| Compound | System | Functional | Remark | Result |
|---|---|---|---|---|
| GaCl3 on am-HfO2 with a surface OH concentration of 6.7×10¹⁴ cm⁻² | not dissociated, surface concentration 0.84E14 cm-2 | r²SCAN+rVV10 | one small patch, and a learned potential made the glass; a bond of the surface opens | deformation energy of the surface 0.95 eV; deformation energy of the adsorbate 0.72 eV; interaction energy of the deformed adsorbate and surface -4.06 eV; nonlocal dispersion term of the adsorption energy -0.39 eV; zero-point energy change on adsorption 0.03 eV; highest harmonic wavenumber of the adsorbate 396 cm-1 |
| PO(OMe)3 adsorbed on α-cristobalite SiO2(101) with 4.9 single silanols per nm² | not dissociated, surface concentration 0.61E14 cm-2 | r²SCAN+rVV10 | - | deformation energy of the surface 0.31 eV; deformation energy of the adsorbate 0.06 eV; interaction energy of the deformed adsorbate and surface -1.43 eV; nonlocal dispersion term of the adsorption energy -0.30 eV |
| CF3COOH adsorbed on Ru(0001), with a quarter layer of O in hcp hollows (2×2) | coverage 0.99 per nm², intact | r²SCAN+rVV10 | - | deformation energy of the surface 0.07 eV; deformation energy of the adsorbate 0.21 eV; interaction energy of the deformed adsorbate and surface -1.59 eV; nonlocal dispersion term of the adsorption energy -0.34 eV |
| SiH2(ads) on clean W(110) | not dissociated, surface concentration 0.88E14 cm-2 | r²SCAN+rVV10 | at best metastable, as a reacted form is lower in r2SCAN+rVV10 | deformation energy of the surface 0.14 eV; deformation energy of the adsorbate 0.26 eV; interaction energy of the deformed adsorbate and surface -5.49 eV; nonlocal dispersion term of the adsorption energy -0.24 eV; zero-point energy change on adsorption 0.11 eV; highest harmonic wavenumber of the adsorbate 2192 cm-1 |
| RuCpEt(CO)2 adsorbed on bare β-Mo2N(001) | not dissociated, surface concentration 0.69E14 cm-2 | r²SCAN+rVV10 | partly dissociated, with a bond stretched by over 18%; the surface is metastable, as it has a lower form | deformation energy of the surface 1.66 eV; deformation energy of the adsorbate 6.48 eV; interaction energy of the deformed adsorbate and surface -11.59 eV; nonlocal dispersion term of the adsorption energy -1.19 eV |
| N2H4 adsorbed on Si0.5Ge0.5(100), with OH on each dimer's Si and H on its Ge, on alternate sides of the row | coverage 0.82 per nm², intact | r²SCAN+rVV10 | one random arrangement of the alloy | deformation energy of the surface 0.13 eV; deformation energy of the adsorbate 0.01 eV; interaction energy of the deformed adsorbate and surface -0.95 eV; nonlocal dispersion term of the adsorption energy -0.16 eV; zero-point energy change on adsorption 0.06 eV; highest harmonic wavenumber of the adsorbate 3547 cm-1 |
| CF4 adsorbed on θ-TaN(0001), with a full layer of NH in the places of the next N | coverage 1.12 per nm², intact | r²SCAN+rVV10 | an idealized termination | deformation energy of the surface 0.00 eV; deformation energy of the adsorbate 0.00 eV; interaction energy of the deformed adsorbate and surface -0.21 eV; nonlocal dispersion term of the adsorption energy -0.17 eV; zero-point energy change on adsorption 0.01 eV; highest harmonic wavenumber of the adsorbate 1241 cm-1 |
| GaCl3 adsorbed on hydroxylated bixbyite In2O3(111), with 3.4 bridging OH per nm² | coverage 0.56 per nm², intact | r²SCAN+rVV10 | - | deformation energy of the surface 0.59 eV; deformation energy of the adsorbate 0.90 eV; interaction energy of the deformed adsorbate and surface -4.27 eV; nonlocal dispersion term of the adsorption energy -0.43 eV; zero-point energy change on adsorption 0.03 eV; highest harmonic wavenumber of the adsorbate 404 cm-1 |
| Br adatom on the clean buckled-dimer Si(100)-p(2×2) surface | coverage of 0.85 × 10¹⁴ cm⁻² | r²SCAN+rVV10 | - | deformation energy of the surface 0.44 eV; interaction energy of the deformed adsorbate and surface -3.99 eV; nonlocal dispersion term of the adsorption energy -0.12 eV; zero-point energy change on adsorption 0.02 eV; highest harmonic wavenumber of the adsorbate 431 cm-1 |
| clean InP(110) with adsorbed HfCl4 | not dissociated, surface concentration 0.68E14 cm-2 | r²SCAN+rVV10 | - | deformation energy of the surface 0.60 eV; deformation energy of the adsorbate 2.68 eV; interaction energy of the deformed adsorbate and surface -4.77 eV; nonlocal dispersion term of the adsorption energy -0.46 eV; zero-point energy change on adsorption 0.01 eV; highest harmonic wavenumber of the adsorbate 364 cm-1 |
| Ga(NEt2)3 adsorbed on bare Cu(111) | coverage 0.67 per nm², intact | r²SCAN+rVV10 | - | deformation energy of the surface 0.33 eV; deformation energy of the adsorbate 2.08 eV; interaction energy of the deformed adsorbate and surface -4.64 eV; nonlocal dispersion term of the adsorption energy -1.27 eV |
| benzene adsorbed on bare α-MoO3(010) | not dissociated, surface concentration 0.77E14 cm-2 | r²SCAN+rVV10 | - | deformation energy of the surface 0.01 eV; deformation energy of the adsorbate 0.00 eV; interaction energy of the deformed adsorbate and surface -0.32 eV; nonlocal dispersion term of the adsorption energy -0.23 eV |
| atomic N adsorbed on hydroxylated α-Al2O3(0001), with 15.3 bridging OH per nm² | coverage of 0.73 × 10¹⁴ cm⁻² | r²SCAN+rVV10 | at best metastable, as a reacted form is lower in r2SCAN+rVV10 | deformation energy of the surface 0.00 eV; interaction energy of the deformed adsorbate and surface -0.11 eV; nonlocal dispersion term of the adsorption energy -0.06 eV; zero-point energy change on adsorption 0.01 eV |
| AsH3 on the bare (101) surface of anatase TiO2 | not dissociated, surface concentration 0.86E14 cm-2 | r²SCAN+rVV10 | - | deformation energy of the surface 0.08 eV; deformation energy of the adsorbate 0.04 eV; interaction energy of the deformed adsorbate and surface -0.69 eV; nonlocal dispersion term of the adsorption energy -0.18 eV; zero-point energy change on adsorption 0.05 eV; highest harmonic wavenumber of the adsorbate 2277 cm-1 |
| acetic acid adsorbed on 4H-SiC(0001), with one OH on each top Si atom | not dissociated, surface concentration 1.02E14 cm-2 | r²SCAN+rVV10 | an idealized termination | deformation energy of the surface 0.19 eV; deformation energy of the adsorbate 0.04 eV; interaction energy of the deformed adsorbate and surface -0.88 eV; nonlocal dispersion term of the adsorption energy -0.19 eV |
| clean TiN(100) with adsorbed CH2 | not dissociated, surface concentration 0.86E14 cm-2 | r²SCAN+rVV10 | - | deformation energy of the surface 0.32 eV; deformation energy of the adsorbate 0.32 eV; interaction energy of the deformed adsorbate and surface -3.63 eV; nonlocal dispersion term of the adsorption energy -0.16 eV; zero-point energy change on adsorption 0.20 eV; highest harmonic wavenumber of the adsorbate 2899 cm-1 |
| CoCp2 adsorbed on bare monoclinic ZrO2(-111) | not dissociated, surface concentration 0.75E14 cm-2 | r²SCAN+rVV10 | - | deformation energy of the surface 0.14 eV; deformation energy of the adsorbate 0.03 eV; interaction energy of the deformed adsorbate and surface -1.25 eV; nonlocal dispersion term of the adsorption energy -0.51 eV |
| MoO2Cl2 on a (2×2)-O overlayer at fcc hollows on Ir(111), θ_O = 1/4 ML | not dissociated, surface concentration 0.98E14 cm-2 | r²SCAN+rVV10 | a bond of the surface opens | deformation energy of the surface 2.25 eV; deformation energy of the adsorbate 2.62 eV; interaction energy of the deformed adsorbate and surface -7.58 eV; nonlocal dispersion term of the adsorption energy -0.73 eV; zero-point energy change on adsorption 0.04 eV; highest harmonic wavenumber of the adsorbate 1009 cm-1 |
| SiH(NMe2)3 adsorbed on bare AlN(10-10) | coverage 1.08 per nm², intact | r²SCAN+rVV10 | at best metastable, as a reacted form is lower in r2SCAN+rVV10 | deformation energy of the surface 0.44 eV; deformation energy of the adsorbate 0.92 eV; interaction energy of the deformed adsorbate and surface -3.93 eV; nonlocal dispersion term of the adsorption energy -0.73 eV |
| BCl3 adsorbed on Mo(110)-(2×1)-O with 0.5 ML O in threefold hollows | not dissociated, surface concentration 0.89E14 cm-2 | r²SCAN+rVV10 | at best metastable, as a reacted form is lower in r2SCAN+rVV10 | deformation energy of the surface 0.01 eV; deformation energy of the adsorbate 0.02 eV; interaction energy of the deformed adsorbate and surface -0.56 eV; nonlocal dispersion term of the adsorption energy -0.36 eV; zero-point energy change on adsorption 0.01 eV; highest harmonic wavenumber of the adsorbate 969 cm-1 |
| AlMe3 adsorbed on Ge(100)-(2×1), with one OH and one H on each dimer, and every OH on the same side of the row | not dissociated, surface concentration 0.78E14 cm-2 | r²SCAN+rVV10 | at best metastable, as a reacted form is lower in r2SCAN+rVV10 | deformation energy of the surface 0.16 eV; deformation energy of the adsorbate 0.34 eV; interaction energy of the deformed adsorbate and surface -2.03 eV; nonlocal dispersion term of the adsorption energy -0.33 eV |
| atomic N/In0.5Ga0.5As(110), clean surface | coverage of 0.69 × 10¹⁴ cm⁻² | r²SCAN+rVV10 | the alloy is an ordered stand-in; a bond of the surface opens | deformation energy of the surface 1.89 eV; interaction energy of the deformed adsorbate and surface -4.98 eV; nonlocal dispersion term of the adsorption energy -0.07 eV; zero-point energy change on adsorption 0.09 eV; highest harmonic wavenumber of the adsorbate 724 cm-1 |
| NH3 adsorbed on β-Si3N4(10-10) with 4.5 NH2 and 4.5 NH per nm² | coverage 0.76 per nm², intact | r²SCAN+rVV10 | - | deformation energy of the surface 0.08 eV; deformation energy of the adsorbate 0.00 eV; interaction energy of the deformed adsorbate and surface -0.48 eV; nonlocal dispersion term of the adsorption energy -0.13 eV; zero-point energy change on adsorption 0.06 eV; highest harmonic wavenumber of the adsorbate 3570 cm-1 |
| clean RuAl(110) with adsorbed HCHO | not dissociated, surface concentration 1.00E14 cm-2 | r²SCAN+rVV10 | - | deformation energy of the surface 0.24 eV; deformation energy of the adsorbate 2.07 eV; interaction energy of the deformed adsorbate and surface -4.27 eV; nonlocal dispersion term of the adsorption energy -0.23 eV; zero-point energy change on adsorption 0.02 eV; highest harmonic wavenumber of the adsorbate 3051 cm-1 |